According to r2SCAN+rVV10, the reaction W(CO)5* → W(CO)4* + CO* (further dissociation; following W(CO)6 → W(CO)5* + CO*; the grafted W is bonded to four Pt of the surface) on clean platinum (111) surface (1.07 nm² supercell) (remark: its electronic state is in doubt) has a TS bond length of the W–C bond that is cleaved of 2.77 Å and a lower bound on the imaginary frequency of the transition state of 133 cm-1.